DFT results

Task: estimate the transition-state theory on rev-vdW-DF2//r2SCAN+rVV10 result for the reaction O-H* + MoCl5 → O-MoCl4* + HCl at a full inhibitor layer of pyrrole (bound by pyrrole + OH* → C4H4N* + H2O; 2.7 per nm²) on a-Al2O3 (7.2 OH/nm²) (in-plane cell area 1.11 nm², pressure of the gas 10 Pa) (remark: not checked against measurements; from a constrained structure, not a true saddle; one patch of a glass that a learned potential made; the slab has a lower form; the true top may be higher; with estimated vibrations).
Answer: kB T² d ln k/dT for the reaction from the adsorbed state at 400 °C 0.40 eV, log10 of the rate constant from the adsorbed state in s⁻¹ at 400 °C 10.2 and log10 γ (γ = reaction probability per collision) at 400 °C -0.7

Task: estimate the transition-state theory on HSE06-D3(BJ)//r2SCAN+rVV10 result for the reaction N-H* + Ru(tmm)(CO)3 → N-Ru(CO)3(tmm·H)* (Ru(tmm)(CO)3 = tricarbonyl(trimethylenemethane)ruthenium) on a-Si3N4 surface bearing 4.3 NH2 groups and 4.3 NH groups per nm² (in-plane cell area 1.16 nm², pressure of the gas 10 Pa) (remark: r2SCAN+rVV10 missed its lab check on sticking probabilities; its edge-sharing tetrahedra may be unusually reactive; one patch of a glass that a learned potential made; the adsorbed and transition states count from slightly different forms of the surface; the reference surface relaxed to a lower form; the saddle may be that of another motion; the slab has a lower form; with estimated vibrations).
Answer: kB T² d ln k/dT for the reaction from the adsorbed state at 250 °C 1.08 eV, log10 of the rate constant from the adsorbed state in s⁻¹ at 250 °C 2.2 and log10 of the one-way (forward) rate per site in s⁻¹ at 250 °C, with no reverse reaction -4.4

Q: What does transition-state theory on r2SCAN+rVV10 give for the reaction O-H* + Ta(NMe2)5 → O-Ta(NMe2)4* + HNMe2 (Ta(NMe2)5 = pentakis(dimethylamido)tantalum) at a full inhibitor layer of (dimethylamino)trimethylsilane (bound by SiMe3(NMe2) + H* → SiC3H9* + C2H7N; 2.8 per nm²), less one molecule per cell, on amorphous SiO2 with 4.1 OH per nm² (1.45 nm² cell, gas at 10 Pa) (remark: not checked against measurements; one patch of a glass that a learned potential made; the slab has a lower form; with estimated vibrations)?
A: The kB T² d ln k/dT for the reaction from the adsorbed state at 250 °C is 0.66 eV, the log10 of the attempt frequency for reaction from the adsorbed state in s⁻¹ at 250 °C is 11.3, the log10 of the rate constant from the adsorbed state in s⁻¹ at 250 °C is 5.0, the log10(k_−1/s⁻¹) for the reverse step at 250 °C is 6.3 and the log10 γ (γ = reaction probability per collision) at 250 °C is -9.0.

Task: estimate the transition-state theory on optB88-vdW//r2SCAN+rVV10 result for the reaction MoO2Cl2 → MoO2Cl* + Cl* at a full inhibitor layer of acetic acid (bound by AcOH → C2H3O2* + ½ H2; 7.4 per nm²) on bare W(110) (1.48 nm² cell, gas at 10 Pa) (remark: not checked against measurements; from a constrained structure, not a true saddle; the adsorbed precursor is ionized, so this holds only at about one per cell; the inhibitors move aside, over an unknown barrier; with estimated vibrations).
Answer: kB T² d ln k/dT for the reaction from the adsorbed state at 400 °C 1.78 eV, log10 of the rate constant from the adsorbed state in s⁻¹ at 400 °C -1.7 and log10 of the one-way (forward) rate per site in s⁻¹ at 400 °C, with no reverse reaction -8.5